Computed values

r2SCANh gives AuCuIn2O4 in P-6m2 (at 4 GPa) a calculated direct band gap of 2.279 eV.
OFR2 predicts that In4AlP4Sb in Imm2 (+0.75% uniaxial strain along [010]) has a calculated direct band gap of 0.453 eV.
evGW0@PBEsol gives AlNbO4 in F-43m a calculated direct band gap of 7.633 eV.
TASK gives pyrite-type GeN2 in Pa-3 (at 20 GPa) a calculated direct band gap of 4.699 eV.
mTASK predicts that KLi3TiS4 in P-43m has a calculated direct band gap of 4.065 eV.
r2SCAN+SOC gives CdZnS2 in Pmn21 a calculated direct band gap of 1.921 eV.
HSE06 predicts that AgCuAl2S4 in I-42m (on the lattice of AgCuAl2Se4) has a calculated direct band gap of 2.050 eV.
LDA (VWN) predicts that NaBaHgAs in F-43m has a calculated direct band gap of 0.864 eV.